Calculated properties

amorphous TiSi2O6 with one added Rh atom, in charge state +3, E_F = (E_VBM + E_CBM)/2, averaged over the most favourable site per cell; PBEsol on r2SCAN geometries (remark: not checked against measurements; a learned potential made the glass); insertion energy relative to bulk Rh: 3.74 eV; solution energy relative to an isolated Rh atom: -2.93 eV
homogeneous gas-phase protolytic reaction between Mo(CH2CHCH2)4 and N2H4 producing Mo(CH2CHCH2)3(NH2NH) and CH3CHCH2; r2SCAN-D4//ωB97X-D3(BJ) (remark: the same calculation in ωB97M-V missed its lab check on transition metals' reaction enthalpies); enthalpy of reaction at 298 K: -59.8 kJ/mol
wurtzite AlN [P63mc], Ca on Al's site next to Sc on Al's site, charge 0, spin 1/2, about C1 symmetry, nucleus: N with 4 Al at 1.85 to 1.90 Å, 2.78 Å from the atom with the most spin; DD-PBE0 on HSE06 geometries; isotropic hyperfine parameter A_iso of ¹⁴N: 4.10 MHz; ¹⁴N anisotropic hyperfine constant b (A∥ = a + 2b): 3.74 MHz; ¹⁴N NQCC: -0.12 MHz; site spin magnetisation (Voronoi-cell integration): 0.065 electrons
RuTi [Pm-3m], Sn migration by the vacancy mechanism, on Ti's site, paired with a vacancy of Ti, rich limits set by the pure elements or spontaneous vacancies, ignoring other compounds; RPBE on r2SCAN geometries (remark: the same calculation in r2SCAN missed its lab check; an upper bound; diffusion in real samples may be far faster); activation energy of diffusion with equilibrium vacancies, Ru-rich: 4.29 eV; activation energy of diffusion with equilibrium vacancies, Ti-rich: 5.78 eV
outward diffusion of S at the Al-terminated γ-TiAl(110) surface, indices of the four-atom cell, 1.5 S atoms/nm², from its most stable site 2.15 to 5 Å deep to that up to 2.15 Å deep; rev-vdW-DF2 (remark: not checked against measurements; metastable, as a structure with a displaced host atom lies lower); overall electronic energy barrier (w/o ZPVE): 1.73 eV; zero-point energy correction to the barrier: -0.03 eV; pre-exponential factor k_0 of the rate coefficient at 300 °C: 9e+12 s⁻¹
the aqueous cleavage of the Ge-Ge bond of GeH2-Ge on an edge of a ten-atom cage cut from germanium and capped with H, as on a (100) face (a cluster model of germanium) by F⁻, 3 further explicit waters, etchant at 1 mol/L, direct path with no adduct; ωB97M-V/C-PCM//B3LYP-D4 (remark: this method missed its lab check); ΔG_RC relative to isolated reactants (T = 25 °C): 48.4 kJ/mol; first-intermediate Gibbs energy relative to separated reactants, with the bond cleaved and a new group on the center at 25 °C: 118.1 kJ/mol; ΔG of the second intermediate vs. separated reactants (bond broken, new group bound to the center, 25 °C): 125.4 kJ/mol; Gibbs energy of the third activated complex (breaking of the Ge-F bond and transfer of H) minus that of the separated reactants at 25 °C: 150.9 kJ/mol; ΔG(separated reactants → product complex) at 25 °C: 90.4 kJ/mol
(0001) face of wurtzite-structure ZnO after hydroxylation, carrying 5.6 OH bridges per nm², surface O atom (bonded to H and Zn, and to In of the adsorbate; 0.5 Å above the adsorbate-free surface's top heavy atom) beside the adsorbed product of the step O-H* + In(acac)3 → O-In(acac)2* + Hacac, adsorption density 0.92 nm⁻²; HSE06 ΔSCF on r2SCAN+rVV10 geometries (remark: its lab check passed, but had no case like this; the slab has an unscreened polarization field; the slab's own field lowers the top's lines by roughly 0.2 eV against the substrate's; the product may have lower forms); O 1s core-level binding energy (CLBE, from the surface's pre-adsorption vacuum level, aligned to one measured peak): 534.69 eV; oxygen 1s core-electron binding energy shift (ΔCEBE) from the same level in the substrate: 1.57 eV
H elimination from adsorbed SiH3CH3 to adsorbed SiH2CH3 on Si-terminated PtSi(011) (lattice axes b < a < c) carrying 7.6 F/nm², lateral cell area: 1.58 nm²; rev-vdW-DF2 (remark: this method missed its lab check on clean surfaces' barriers; the layer has a lower arrangement that the search missed; the saddle has no imaginary mode on a rigid slab; the surface itself rearranges; counts from the reactant's rearranged layer; the top may be too high, as its layer is in a higher form than the reactant's; may include a further rebuilding of the surface; any barrier to entering the layer is left out); apparent activation energy relative to the gas-phase reactant: 0.24 eV
layered hexagonal (held flat) AlN with Ca on 16.7% of the cation sites and Sn on 16.7% of the cation sites, stress-free, one quasi-random Al32Ca8Sn8N48 cell; r2SCAN+rVV10; mean net Bader charge of Al: 2.50 e; mean net Bader charge of Ca: 1.41 e; mean net Bader charge of Sn: 2.09 e; mean net Bader charge of N: -2.25 e
CoSi2 [No. 225], O_i diffusion, at 1 bar O2, assuming a dilute solution and no compound formation; r2SCAN + harmonic transition-state theory (remark: not checked against measurements; one saddle of the network is mostly a move of host atoms, with an assumed prefactor; one hop wasn't confirmed by a DFT saddle, so a barrier may be higher; beyond the dilute limit, so only a formal value); log10 P (permeability in atoms/m/s, T = 100 °C): 16.0; log10 P (permeability in atoms/m/s, T = 400 °C): 17.1; log10 P (permeability in atoms/m/s, T = 800 °C): 17.7
adsorbate-free Ni(111), C atom (in C2H5S; bonded to 3 H and C) of reacted EtSH (split into C2H5S (on Ni) and H (on Ni)), adsorption density 1.20 nm⁻²; RPBE ΔSCF on r2SCAN+rVV10 geometries (remark: not checked against measurements; other products may be lower; the hole is probably overscreened in this small cell); core-level C 1s binding-energy shift (relative to C bonded to 3 H and C in gaseous EtSH, after adding the adsorbate-free surface's work function): -1.10 eV
cubic BN, defect pair of a magnesium atom occupying a boron lattice site and a boron-site vacancy, in the lowest-energy configuration along its migration path; HSE06 hybrid DFT (remark: the pair may not be bound; not checked against measurements); algebraically smallest eigenvalue of P_ij, the elastic dipole tensor, in the -4 charge state with E_F at the valence-band edge (positive if the crystal expands): 36.0 eV; middle eigenvalue of the elastic dipole tensor, charge state -4, E_F at the valence band maximum (positive for lattice expansion): 37.2 eV; elastic dipole tensor, max. principal value (q = -4, E_F at VBM, > 0 for expansion): 37.8 eV